Computed values

Crystal  System  Theory  Remark  Core-level Hf 4f7/2 binding energy (from the vacuum level of the adsorbate-free surface, calibrated to one measured line) [eV]
hydroxylated monoclinic HfO2 (-111) facet with 2.3 terminal OH and 2.3 μ-OH groups per nm²  surface Hf atom (bonded to 6 O, and to N of the adsorbate; 1.8 Å below the adsorbate-free surface's top heavy atom) beside intact adsorbed N2H4, coverage 0.76 per nm²  HSE06 ΔSCF on r²SCAN+rVV10 geometries  its lab check passed, but had no case like this; its calibration, in a metal, may not carry over; less sure for a transition metal in a compound  21.38